Computed values

[r2SCAN] InGaZnO4 (amorphous), Zn atom (neighbours O at 1.88, 1.98 and 2.06 Å; H at 1.71 Å; nearest metal Ga at 2.81 Å; 1.71 Å from the defect) at an O vacancy holding one H (charge +1; as H on metal; the missing O was bonded to 1 Ga and 2 Zn; nearest metals Zn at 1.9 Å, Zn at 2.1 Å, Ga at 2.1 Å, Zn at 2.8 Å and In at 3.3 Å) (remark: such values missed their lab check; a learned potential made the glass; includes a lasting rearrangement of the glass; the sign means little, as η is near 1): quadrupole coupling C_Q of ⁶⁷Zn = -20.4 MHz, field-gradient asymmetry η = 0.96
[r2SCAN] amorphous In-Ga-Zn oxide (In:Ga:Zn = 1:3:6), Zn atom (bonded to 5 O; 3.83 Å from the defect) at an O vacancy holding one H (charge +1; as H on metal; the missing O was bonded to 2 Ga and 2 Zn; nearest metals Ga at 1.9 Å, Zn at 2.1 Å, Zn at 2.5 Å, Ga at 3.0 Å and Zn at 3.1 Å) (remark: such values missed their lab check; a learned potential made the glass): quadrupole coupling C_Q of ⁶⁷Zn = -24.5 MHz, field-gradient asymmetry η = 0.18